DFT results

LAK on r2SCAN geometries gives an O atom (bonded to 3 Ga; 2.83 Å from the defect) at an O vacancy holding one H (charge +1; as H on metal; the missing O was bonded to 3 Ga; nearest metals Ga at 1.7 Å, Ga at 1.8 Å, Ga at 2.2 Å, Ga at 3.5 Å and Ga at 3.5 Å) in amorphous Ga-Zn oxide (Ga:Zn = 5:1) (remark: such values missed their lab check; a learned potential made the glass) a NQCC C_Q for ¹⁷O of 5.82 MHz. ωB97M-V//ωB97X-D3(BJ) gives the gas-phase reaction PbOF⁻ → PbO + F⁻ (remark: not checked against measurements; unsure, as CCSD(T) disagrees) an energy change on dissociation at 0 K of 2.36 eV. PBEsol predicts that tetragonal (P42/nmc) ZrO2 with Gd on 12.5% of the cation sites and Ta on 12.5% of the cation sites (stress-free, one quasi-random Zr24Gd4Ta4O64 cell) (remark: not checked against measurements; 4f levels left out) has a calculated electronic band gap (counting any defect levels) of 3.7 eV. B2GP-PLYP-D3(BJ)//ωB97X-D3(BJ) predicts that the gas-phase dissociation C5F12 → n-C3F7 + C2F5 (parent molecule: perfluoropentane) (remark: not checked against measurements) has a D_0 of 3.52 eV. r2SCAN-D4/SMD//B3LYP-D4 with no outer waters and a literature proton hydration energy predicts that the loss of H⁺ and H2O from the neutral complex [TeO(OH)2(H2O)] to form [TeO2(OH)]⁻ in water (remark: the same calculation in ωB97M-V/SMD missed its lab check; the method's mean absolute error on like measurements is 4.0 log units) has a pKa (25 °C) of 7.9. LAK predicts that LaRuSi [P4/nmm] (r2SCAN structure) has a Sharvin conductance per unit area through the (001) plane of 0.519 ×10¹⁵ S/m², a Sharvin conductance per unit area through the (100) plane of 0.424 ×10¹⁵ S/m², a Sharvin conductance per unit area through the (110) plane of 0.435 ×10¹⁵ S/m², a Sharvin conductance per unit area through the (101) plane of 0.488 ×10¹⁵ S/m² and a Sharvin conductance per unit area through the (111) plane of 0.466 ×10¹⁵ S/m². RPBE//rev-vdW-DF2 predicts that CCHC adsorbed on Ru(0001) precovered with 9.8 O per nm² (1.02 nm² cell) (remark: the same calculation in rev-vdW-DF2 missed its lab check on clean surfaces) has a ΔE_form (ref. CH4(g) and H2(g)) of 5.60 eV and a change in E_ads with respect to the pristine surface (positive = less strongly bound) of 1.30 eV. HISS predicts that an O vacancy near the interface of HfO2 on SiO2 on Si(001) (0.3 Å into the Si from interface 1, the upper (001) face of Si against SiO2, total charge 0, reaction: among the atoms of Si-Si + HCl, a step that breaks Si-Si, Hf-Cl and O-H and forms Si-H, Si-Cl and Si-H) (remark: one path at one site in one model; a more direct path may be much lower; an end point may not be fully relaxed; more than one step, with one saddle converged; the path dips below its end; not checked against measurements) has a reverse barrier of 0.95 eV. vdW-DF2 gives atomic H adsorbed on θ-TaN(0001), with a full layer of NH in the places of the next N (coverage of 1.12 × 10¹⁴ cm⁻²) (remark: an idealized termination) a minimum H-Ta distance between adsorbate H and surface Ta of 1.80 angstrom. ωB97M-V//r2SCAN+rVV10 gives Sn(NMe2)4 adsorbed on bare amorphous InGaZnO4 (adsorbed as the whole molecule, 0.86 per square nanometre) (remark: not checked against measurements; one small patch, and a learned potential made the glass) a binding energy to the surface (negative if bound) of -3.93 eV. r2SCAN on r2SCAN+rVV10 geometries gives a C atom (in C9H17HfN2; bonded to H, 2 C and Hf; one of 5 alike) of the adsorbed product of the step HfCp(NMe2)3 → Hf(C5H5)(NMe2)2* + NMe2* on clean monoclinic HfO2(-111) surface (coverage 0.76 × 10¹⁴ cm⁻²) (remark: the product may have lower forms) a ground-state Bader charge of C of -0.22 e, a C Bader charge (core-hole state, incl. hole charge) of -1.29 e, an adsorbate Bader electron gain in the core-hole state (overstates charge transfer) of 0.20 and a peak-to-peak variation of the initial-state carbon 1s shift among like atoms of 0.30 eV. r2SCAN gives the In(Si) defect in hafnon (HfO4Si) (remark: this charge state isn't settled) a Bader charge of the In atom in charge state +3 of 1.93 e, a Bader charge of the In atom in charge state +2 of 1.94 e, a Bader charge of the In atom in charge state -1 of 1.92 e and a Bader charge of the In atom in charge state -3 of 0.87 e.